First-principles data

BeK2SiO4 in I-4, No. 82 / HSE06 / calculated energy gap 6.64 eV
thallium bismuth selenide in R-3m, No. 166 / HSE06 / calculated energy gap 0.60 eV
CaMgO2 in R-3m / DD-r2SCANH / calculated energy gap 7.69 eV
Mo2Sc3Cs3S10 in C2/m, No. 12 / HSE06 / calculated energy gap 0.00 eV
NiCeGe in Pnma, No. 62 / r²SCAN / calculated energy gap 0.00 eV
MgIn2Te4 in I-42m / HSE06 / calculated energy gap 1.40 eV
zavaritskite (bismuth oxide fluoride) in P4/nmm, No. 129 / r2SCAN+D4 / calculated energy gap 3.79 eV [measured: band gap 3.6 eV (direct)]
AlZn2CuSe4 in I-42m, No. 121 / DD-r2SCANH with spin-orbit coupling / calculated energy gap 2.46 eV
PrOI in P4/nmm / HSE06 (remark: 4f levels left out) / calculated energy gap 4.70 eV
Tl2Pt3S4 in Fmmm / HSE06 / calculated energy gap 1.20 eV
SnMgEr in I4/mmm, No. 139 / PBE (remark: 4f levels left out) / calculated energy gap 0.00 eV
Os3ReTa4 in Im-3m, No. 229 / PBE / calculated energy gap 0.00 eV